DFT results

rhombohedral K2TlAsBr6 in R3 was studied in HSE, where its calculated electronic band gap equals 2.34 eV. Ta2NbAu6Ga3 in Cmmm was studied in r²SCAN, where its calculated electronic band gap equals 0.00 eV. Within PET-OMAD-S (machine-learned potential), tetragonal ZrTi2AgN in P4/mmm (remark: without LO-TO splitting) is found to have an ω_max(Γ) of 634 1/cm. CdHfAs2 in R-3m was studied in SevenNet-l3i5 (machine-learned potential), where its elastic stiffness c44 equals 10.76 GPa, its Poisson's ratio (Voigt–Reuss–Hill average) equals 0.382, its speed of sound (longitudinal, polycrystalline) equals 3.333 km s⁻¹, its polycrystalline shear wave velocity equals 1.456 km s⁻¹ and its Debye temperature ΘD from the average sound velocity equals 174.3 K.